- nickel disilicide in Fm-3m, No. 225, +2.25% shear deformation between [001] and [110]: SevenNet-l3i5 (machine-learned potential) min. optical phonon freq. at Γ (imag. as negative) 261.2 cm-1
- gallium(II) sulfide, free-standing 2D crystal, at the lattice parameters of GaSe: LDA min. optical phonon freq. at Γ (imag. as negative) 68.07 cm-1